MACE-MPA-0 (machine-learned potential) gives neutral antisite Al on the La sublattice in cubic La6Al2O (Fm-3m, no. 225) (vs. pure elements, 36 atoms/cell) a formation enthalpy of 0.24 eV.
r²SCAN+D3(BJ)+SOC gives a neutral Si vacancy (site 2 of 5) in Ge4Si5C3 (P3m1) (48-atom cell, from the pure elements) (remark: doubtful: it includes the strain energy of another functional's geometry) a formation enthalpy of 3.07 eV.
MACE-MPA-0 (machine-learned potential) gives a neutral Ba vacancy (12-fold site) in Ba3Sc2Sb4 (C2/m) (36-atom cell, from the pure elements) a formation enthalpy of 2.42 eV.
DFT-r2SCAN predicts that a neutral missing Si atom (site 3 of 3) in monoclinic SnGe8Si3 (Pm, no. 6) (vs. pure elements, 24 atoms/cell) has a formation enthalpy of 2.39 eV.
DFT-r2SCAN predicts that a neutral missing Au atom (next to 5 Au and 5 Mn) in tetragonal Mn2Au3Al (P4mm, no. 99) (vs. pure elements, 24 atoms/cell) has a formation enthalpy of 1.22 eV.
DFT-PBEsol predicts that a neutral C interstitial in YRhNiB2C (I-4m2) (30-atom cell, from the pure elements) has a formation enthalpy of 2.50 eV.
DFT-r2SCAN predicts that a neutral missing Cl atom in monoclinic Cs2HfF4Cl2 (C2/m, no. 12) (vs. pure elements, 36 atoms/cell) has a formation enthalpy of 4.61 eV.
DFT-PBEsol predicts that neutral antisite Sc on the Zr sublattice in tetragonal Sc2ZrPd (P4/mmm, no. 123) (vs. pure elements, 32 atoms/cell) has a formation enthalpy of 0.11 eV.
AM05 predicts that a neutral missing O atom in trigonal LaPbSbO6 (P312, no. 149) (vs. pure elements, 27 atoms/cell) (remark: doubtful: it includes the strain energy of another functional's geometry) has a formation enthalpy of 2.28 eV.
DFT-PBEsol gives a neutral missing Au atom (5-fold site) in triclinic La3Au8In3 (P-1, no. 2) (vs. pure elements, 28 atoms/cell) a formation enthalpy of 0.95 eV.
revTPSS predicts that a neutral missing Nb atom (next to 1 C and 5 N) in orthorhombic Nb3CN2 (Cmc2_1, no. 36) (vs. pure elements, 24 atoms/cell) (remark: doubtful: it includes the strain energy of another functional's geometry) has a formation enthalpy of 3.52 eV.
DFT-PBEsol gives a neutral missing O atom (site 2 of 5) in monoclinic Ca2CrPO7 (Cm, no. 8) (vs. pure elements, 33 atoms/cell) a formation enthalpy of 4.37 eV.
r²SCAN+rVV10 gives a neutral I vacancy in a sheet of CdI2 (36-atom cell, I-rich) a formation enthalpy of 3.26 eV.
PET-OMat-S+D3(BJ) (machine-learned potential) gives a neutral Ta-on-As antisite (8-fold site) in TaAs2 (C2/m) (36-atom cell, Ta-rich) a formation enthalpy of 1.77 eV.
DFT-PBEsol gives a neutral He interstitial defect in tetragonal Ti3NbPt12 (P4/mmm, no. 123) (vs. pure elements, 32 atoms/cell) a formation enthalpy of 4.12 eV.
DFT (LDA) predicts that a neutral missing Sr atom in tetragonal SrNiSn2Ge (I4mm, no. 107) (vs. pure elements, 25 atoms/cell) (remark: doubtful: it includes the strain energy of another functional's geometry) has a formation enthalpy of 3.19 eV.